Simulation summary

* orthorhombic AlIn₂ScN₄ (space group Cmmm), at 3 GPa: HSE06 theoretical smallest direct gap 2.341 eV
* rhombohedral HgCd₃Te₄ (space group R3m), +2.25% uniaxial strain along [1-100]: PET-OMat-S (machine-learned potential) (remark: without LO-TO splitting) top optical phonon 144 cm-1